According to PBE, CuAgBr2 [P-4m2] has a highest zone-centre vibration of the computed cell of 140.9 cm⁻¹.
According to HSE06@PBE, the (010) surface of ordered Sn0.5Si0.5O2 [Cmmm] (t_film = 9.8 Å) has a calculated smallest direct gap of 2.971 eV.